[PET-OMat-S (machine-learned potential)] V9Zn2Si16 (space group P1), far pair: pair interaction energy E_int (negative values indicate attraction) = 0.048 eV
[rVV10] MoW5S3Te9 (space group Cm), far pair: pair interaction energy E_int (negative values indicate attraction) = -0.001 eV
[CHGNet 0.3.0+D3(BJ) (machine-learned potential)] Sr2Cd11C13N26 (space group P-1), far pair: pair interaction energy E_int (negative values indicate attraction) = -0.054 eV
[MACE-MPA-0 (machine-learned potential)] Ba6Cu3Al2Ga19 (space group C2), middle pair: pair interaction energy E_int (negative values indicate attraction) = 0.005 eV
[PET-MAD-S 1.6 (machine-learned potential)] TaTi7Ru6Cu2 (space group C2/m), far pair: pair interaction energy E_int (negative values indicate attraction) = 0.115 eV
[DFT-HSE06] Pb6Sn2Se2AsTe5 (space group Cm), close pair (remark: doubtful: it includes the strain energy of another functional's geometry): pair interaction energy E_int (negative values indicate attraction) = -0.117 eV
[DFT-r2SCAN] Al2Fe25 (space group R-3m), far pair (remark: doubtful: the cells may differ in a second way, such as a distortion that only some of them made, so their differences needn't come from the stated change): pair interaction energy E_int (negative values indicate attraction) = 17.27 eV
[EAM (force field)] Pt2Au19Cu14 (space group P1), close pair: pair interaction energy E_int (negative values indicate attraction) = -0.113 eV
[DFT-r2SCAN] In12Ga3Si2N13 (space group P1), close pair: pair interaction energy E_int (negative values indicate attraction) = -2.889 eV
[PET-OMAD-S (machine-learned potential)] Nb2Mo2O9N (space group Imma), far pair: pair interaction energy E_int (negative values indicate attraction) = -0.076 eV
[rVV10+U] Zn8CdSe9 (space group P1), far pair (remark: doubtful: it includes the strain energy of another functional's geometry): pair interaction energy E_int (negative values indicate attraction) = -0.013 eV
[DFT-HSE06] Ga6Al9As2P10Sb3 (space group P1), far pair (remark: doubtful: the reference from which the result counts may be unsound): pair interaction energy E_int (negative values indicate attraction) = 0.024 eV
[PET-OMAD-S (machine-learned potential)] Ag4Hg2Ge2PS7 (space group Cm), far pair: pair interaction energy E_int (negative values indicate attraction) = 0.052 eV
[GFN1-xTB (tight binding)] Sn3Ge6Si14P (space group P1), close pair: pair interaction energy E_int (negative values indicate attraction) = 1.831 eV
[MACE-MPA-0 (machine-learned potential)] Ca9Mg9Pd16Au2Si18 (space group P1), middle pair: pair interaction energy E_int (negative values indicate attraction) = 0.028 eV
[r²SCAN+SOC] In5SnSe6 (space group Cm), far pair (remark: doubtful: it includes the strain energy of another functional's geometry): pair interaction energy E_int (negative values indicate attraction) = 0.763 eV